Computed values

Formula & Space group & Functional & Volume per atom [Å³ per atom] \\
\hline
Hf$_{5}$TiC$_{6}$ & C2/m & r2SCAN & 12.1 \\
Tb12Re5C15 & P-62m & r2SCAN & 16.0 \\